DFT results

We ran r2SCAN meta-GGA on Mo2MnRu3Zn2 (space group Pn-3m, no. 224) and found that its net moment is 0.00 μB per atom.
When Mn2WO5 (space group P21/c) is calculated with r²SCAN+U, the energy of formation is -2.16 eV per atom.
When the (10-17) surface of MgVO2 (space group R-3m) is calculated with r2SCAN meta-GGA (remark: may be polar), the surface energy is 1.70 J/m².
We ran r2SCAN meta-GGA on Ti2TcO6 (space group P2/m, no. 10) and found that its bulk modulus is 216 GPa.